First-principles data

- orthorhombic Ti2CuSi4 [Cmcm, no. 63]: r²SCAN states at the Fermi level per eV per atom of its element (Ti 3d) 0.67, states at the Fermi level per eV per atom of its element (Cu 3d) 0.11, states at the Fermi level per eV per atom of its element (Si 3p) 0.13